DFT results

formula & symmetry & theory & cell volume per atom [Å³/atom] \\
\hline
Sn₂ZrC₃ & Imm2 & r2SCAN & 16 \\
NiMgSi & P4/nmm & OFR2 & 15 \\